Simulation summary

- polar orthorhombic (Pca21) ZrO2 with Sc on 12.5% of the cation sites and F on 6.25% of the anion sites, stress-free, one quasi-random Zr28Sc4O60F4 cell: r2SCAN+rVV10 Born effective charge Z* of Sc (average) 3.98 e, Born effective charge Z* of Zr (average) 5.30 e, Born effective charge Z* of O (average) -2.64 e, Born effective charge Z* of F (average) -1.53 e
- HfO2 in the tetragonal P42/nmc phase with 3.12% scandium and 3.12% tantalum substitution on the cation sublattice, fully relaxed, single Hf30ScTaO64 SQS: r2SCAN+rVV10 (remark: the cell is held, and may deform if free) Born effective charge Z* of Sc (average) 4.02 e, Born effective charge Z* of Hf (average) 5.28 e, Born effective charge Z* of Ta (average) 6.14 e, Born effective charge Z* of O (average) -2.63 e
- monoclinic (P21/c) Hf0.5Zr0.5O2 with Sc on 6.25% of the cation sites and compensating vacancies on 1.56% of the O sites, clamped to the polar phase's (111) plane at -1% biaxial strain, in its own lowest orientation, one quasi-random Hf15Zr15Sc2O63 cell: r2SCAN+rVV10 (remark: the monoclinic phase is strongly distorted) Born effective charge Z* of Sc (average) 3.92 e, Born effective charge Z* of Hf (average) 5.19 e, Born effective charge Z* of Zr (average) 5.28 e, Born effective charge Z* of O (average) -2.62 e
- monoclinic (P21/c) ZrO2 with Sc on 3.12% of cation sites and Cl on 1.56% of anion sites, fully relaxed, single Zr31ScO63Cl SQS: r2SCAN+rVV10 Born effective charge Z* of Sc (average) 3.86 e, Born effective charge Z* of Zr (average) 5.30 e, Born effective charge Z* of O (average) -2.65 e, Born effective charge Z* of Cl (average) -1.17 e
- Sc-doped, O-deficient tetragonal ZrO2 (P42/nmc) with Sc on 6.25% of cation sites and compensating vacancies on 1.56% of O sites, in-plane lattice fixed to the polar phase's (001) plane at -1% biaxial strain, most stable orientation of this phase, one Zr30Sc2O63 special quasirandom structure: r2SCAN+rVV10 Born effective charge Z* of Sc (average) 3.98 e, Born effective charge Z* of Zr (average) 5.42 e, Born effective charge Z* of O (average) -2.71 e
- HfO2 with the monoclinic P21/c structure and dual cation substitution by Sc (6.25%) and Ta (6.25%), fully relaxed, single Hf28Sc2Ta2O64 SQS: r2SCAN+rVV10 Born effective charge Z* of Sc (average) 3.97 e, Born effective charge Z* of Hf (average) 5.15 e, Born effective charge Z* of Ta (average) 6.20 e, Born effective charge Z* of O (average) -2.57 e
- HfO2:Sc (6.25 cat%) in the monoclinic P21/c phase with compensating V_O on 1.56% of sites, in-plane lattice fixed to the polar phase's (111) plane at -3% biaxial strain, most stable orientation of this phase, one Hf30Sc2O63 special quasirandom structure: r2SCAN+rVV10 (remark: the monoclinic phase is strongly distorted) Born effective charge Z* of Sc (average) 3.86 e, Born effective charge Z* of Hf (average) 5.13 e, Born effective charge Z* of O (average) -2.56 e
- P42/nmc Hf0.5Zr0.5O2 containing 6.25 cation% Sc, compensating O vacancies on 1.56% and further uncompensated O vacancies on 1.56% of the O sites, fully relaxed, single Hf15Zr15Sc2O62 SQS: r2SCAN+rVV10 Born effective charge Z* of Sc (average) 3.93 e, Born effective charge Z* of Hf (average) 5.30 e, Born effective charge Z* of Zr (average) 5.22 e, Born effective charge Z* of O (average) -2.67 e
- ZrO2 in the tetragonal P42/nmc phase with 6.25% scandium and 6.25% vanadium substitution on the cation sublattice, fully relaxed, single Zr28Sc2V2O64 SQS: r2SCAN+rVV10 (remark: the cell is held, and may deform if free) Born effective charge Z* of Sc (average) 4.12 e, Born effective charge Z* of Zr (average) 5.47 e, Born effective charge Z* of V (average) 4.88 e, Born effective charge Z* of O (average) -2.67 e